With rev-vdW-DF2, we obtain for chain-C6 adsorbed on Si-terminated TaSi2(10-12) (chain-C6: a chain of bare carbon atoms) (remark: this method missed its lab check) a ΔE<sub>f</sub> [CH<sub>4</sub>(g)/H<sub>2</sub>(g) reference] of 8.78 eV.
Calculations on NO adlayer on the W(110) surface (slab cell with a surface area of 1.14 nm²) with rev-vdW-DF2 (remark: at best metastable in rev-vdW-DF2) yield a WF at 0.9 per nm² of 5.21 eV, a Bader net charge per adsorbed species (mean) at 0.9/nm² of -1.40 e, a WF at 3.5 per nm² of 5.67 eV, a Bader net charge per adsorbed species (mean) at 3.5/nm² of -1.40 e, a WF at 5.3 per nm² of 5.91 eV and a Bader net charge per adsorbed species (mean) at 5.3/nm² of -1.34 e.
Calculations on an interstitial C atom in alpha-Al<sub>2</sub>O<sub>3</sub> (spin-polarized, total moment 1 μB at charge state +1 and 0 μB at charge state 0, not the lowest-energy structure but a metastable one at charge state +1) with DD-r2SCAN (remark: one charge is never the lowest (negative U); a lower electronic state was found; such values missed their lab check) yield a PL FWHM (0 K, electron capture, initial charge +1) of 0.87 eV and an emission FWHM at 0 K for hole capture in charge state 0 of 0.82 eV.
Calculations on a Zn atom (neighbours O at 1.84, 1.93 and 1.95 Å; nearest metal Zn at 2.82 Å; 2.22 Å from the defect) at an O vacancy (charge +1; the missing O was bonded to 1 In, 1 Ga and 2 Zn; nearest metals In at 1.8 Å, Zn at 2.2 Å, Zn at 2.6 Å, Ga at 3.0 Å and Ga at 3.6 Å) in a-In–Ga–Zn–O with cation ratio In:Ga:Zn = 3:1:2 with HSE06 on r2SCAN geometries (remark: not checked against measurements; a learned potential made the glass; the isotropic part lacks core polarization; this form is never the stable one in HSE06) yield a ⁶⁷Zn isotropic hyperfine parameter A<sub>iso</sub> of 19.2 MHz, a zinc-67 principal hyperfine parameter A of smallest magnitude of 15.1 MHz, an intermediate-magnitude principal value of the ⁶⁷Zn hyperfine tensor of 17.1 MHz and a principal ⁶⁷Zn hyperfine coupling constant of largest magnitude of 25.5 MHz.
With r2SCAN+rVV10, we obtain for a C atom (in a molecule with no bond to the surface; bonded to 2 H and 2 C; C-C 1.48 to 1.52 Å) of intact adsorbed butanal on amorphous SiO2 with 4.1 OH per nm² (coverage 0.69 per nm²) (remark: one small patch, and a learned potential made the glass; the surface is metastable, as it has a lower form; at best metastable, as a reacted form is lower) a r(C-H) of 1.10 Å and a height h above the top non-H atom of the adsorbate-free slab of -0.8 Å.
Calculations on the reaction Ru(PF3)5(g) + 15 chd(g) → Ru(s) + 15 C6H6(g) + 5 PH3(g) + 15 HF(g) (chd: 1,3-cyclohexadiene) with ωB97M-V with measured sublimation enthalpies (remark: this method missed its lab check) yield a ΔH<sub>rxn</sub>(298 K) of 6.02 eV.
Calculations on the gas-phase reaction SiMe2Cl2 + HF → SiMeFCl2 + CH4 with CCSD(T)//PBE0-D3(BJ) (remark: not checked against measurements; the barrier from the reactants' complex may be much higher) yield a single-step enthalpy barrier at 298 K from separated reactants of 165.5 kJ mol⁻¹.
Calculations on interstitial H in a non-crystalline In-Ga-Zn mixed oxide (In:Ga:Zn = 5:1:3 by moles of metal) (168-atom supercell, sample 5) with r²SCAN (remark: a learned potential made the glass; the activation energy is too high, to judge by measurements) yield an E<sub>m</sub> (long-range, from the deepest site), q = +1 of 1.68 eV.